With r2SCAN with spin–orbit coupling, we obtain for tetragonal Cs2HfI2Br4 (I4/mmm, No. 139) a valence spin splitting of 0.00 meV, a valence spin splitting coefficient α of 0.00 eV Å, a conduction spin splitting of 0.00 meV and a conduction spin splitting coefficient α of 0.00 eV Å. Calculations on rhombohedral Ge8Te7Se (R3m, No. 160) with r2SCAN with spin–orbit coupling yield a valence spin splitting of 170 meV, a conduction spin splitting of 11 meV and a conduction spin splitting coefficient α of 0.35 eV Å. Calculations on Rb4TiO4 (P-1) with r2SCAN with spin–orbit coupling yield a valence spin splitting of 0.00 meV, a valence spin splitting coefficient α of 0.00 eV Å, a conduction spin splitting of 0.00 meV and a conduction spin splitting coefficient α of 0.00 eV Å. Calculations on C24H48N2O2 (P-1) with r2SCAN with spin–orbit coupling yield a valence spin splitting of 0.00 meV, a valence spin splitting coefficient α of 0.00 eV Å, a conduction spin splitting of 0.00 meV and a conduction spin splitting coefficient α of 0.00 eV Å. With r2SCAN with spin–orbit coupling, we obtain for Rb3KCe2Se6 (C2/m) a valence spin splitting of 0.00 meV, a valence spin splitting coefficient α of 0.00 eV Å, a conduction spin splitting of 0.00 meV and a conduction spin splitting coefficient α of 0.00 eV Å. With r2SCAN with spin–orbit coupling, we obtain for monoclinic RhIrBr6 (C2, No. 5) a valence spin splitting of 65 meV, a valence spin splitting coefficient α of 0.35 eV Å and a conduction spin splitting of 24 meV. With r2SCAN with spin–orbit coupling, we obtain for RbSrAsCl6 (P312) a valence spin splitting of 0.00 meV and a conduction spin splitting of 170 meV. Calculations on cubic HfRuZn4 (F-43m, No. 216) with r2SCAN with spin–orbit coupling yield a valence spin splitting of 56 meV and a conduction spin splitting of 110 meV. With r2SCAN with spin–orbit coupling, we obtain for BaCN2 (R-3m) a valence spin splitting of 0.00 meV, a valence spin splitting coefficient α of 0.00 eV Å, a conduction spin splitting of 0.00 meV and a conduction spin splitting coefficient α of 0.00 eV Å. With r2SCAN with spin–orbit coupling, we obtain for orthorhombic Cs2Ag2ZrTe4 (C222, No. 21) a valence spin splitting of 13 meV, a valence spin splitting coefficient α of 0.19 eV Å, a conduction spin splitting of 0.00 meV and a conduction spin splitting coefficient α of 0.16 eV Å. Calculations on trigonal LaCoSeO6 (P312, No. 149) with r2SCAN with spin–orbit coupling yield a valence spin splitting of 56 meV and a conduction spin splitting of 25 meV. With r2SCAN with spin–orbit coupling, we obtain for monoclinic SrLaMnN4 (P2_1/m, No. 11) a valence spin splitting of 0.00 meV, a valence spin splitting coefficient α of 0.00 eV Å, a conduction spin splitting of 0.00 meV and a conduction spin splitting coefficient α of 0.00 eV Å. Calculations on rhombohedral NaY2SbO6 (R3, No. 146) with r2SCAN with spin–orbit coupling yield a valence spin splitting of 13 meV and a conduction spin splitting of 0.00 meV. Calculations on monoclinic PSe (P2_1/c, No. 14) with r2SCAN with spin–orbit coupling yield a valence spin splitting of 0.00 meV, a valence spin splitting coefficient α of 0.00 eV Å, a conduction spin splitting of 0.00 meV and a conduction spin splitting coefficient α of 0.00 eV Å. With r2SCAN with spin–orbit coupling, we obtain for monoclinic MgHgTe2 (C2/c, No. 15) a valence spin splitting of 0.00 meV, a valence spin splitting coefficient α of 0.00 eV Å, a conduction spin splitting of 0.00 meV and a conduction spin splitting coefficient α of 0.00 eV Å. With r2SCAN with spin–orbit coupling, we obtain for triclinic C8H5BF3IO4 (P-1, No. 2) a valence spin splitting of 0.00 meV, a valence spin splitting coefficient α of 0.00 eV Å, a conduction spin splitting of 0.00 meV and a conduction spin splitting coefficient α of 0.00 eV Å. With r2SCAN with spin–orbit coupling, we obtain for RbKPdS2 (Imm2) a valence spin splitting of 14 meV and a conduction spin splitting of 4 meV. With r2SCAN with spin–orbit coupling, we obtain for monoclinic Rb3BrClF (P2_1/m, No. 11) a valence spin splitting of 0.00 meV, a valence spin splitting coefficient α of 0.00 eV Å, a conduction spin splitting of 0.00 meV and a conduction spin splitting coefficient α of 0.00 eV Å. Calculations on monoclinic CsNa2Cl3·2H2O (C2/c, No. 15) with r2SCAN with spin–orbit coupling yield a valence spin splitting of 0.00 meV, a valence spin splitting coefficient α of 0.00 eV Å, a conduction spin splitting of 0.00 meV and a conduction spin splitting coefficient α of 0.00 eV Å. With r2SCAN with spin–orbit coupling, we obtain for monoclinic C18H15BrO3 (P2_1, No. 4) a valence spin splitting of 0.00 meV and a conduction spin splitting of 0.00 meV. With r2SCAN with spin–orbit coupling, we obtain for orthorhombic Cu2SiSeS2 (Imm2, No. 44) a valence spin splitting of 2 meV, a valence spin splitting coefficient α of 0.11 eV Å and a conduction spin splitting of 0.00 meV. With r2SCAN with spin–orbit coupling, we obtain for triclinic C32H28N10O4S2 (P-1, No. 2) a valence spin splitting of 0.00 meV, a valence spin splitting coefficient α of 0.00 eV Å, a conduction spin splitting of 0.00 meV and a conduction spin splitting coefficient α of 0.00 eV Å. Calculations on orthorhombic Ba(AsF6)(BF4) (Pnma, No. 62) with r2SCAN with spin–orbit coupling yield a valence spin splitting of 0.00 meV, a valence spin splitting coefficient α of 0.00 eV Å, a conduction spin splitting of 0.00 meV and a conduction spin splitting coefficient α of 0.00 eV Å. With r2SCAN with spin–orbit coupling, we obtain for Cs2TeOF4 (Cmcm) a valence spin splitting of 0.00 meV, a valence spin splitting coefficient α of 0.00 eV Å, a conduction spin splitting of 0.00 meV and a conduction spin splitting coefficient α of 0.00 eV Å.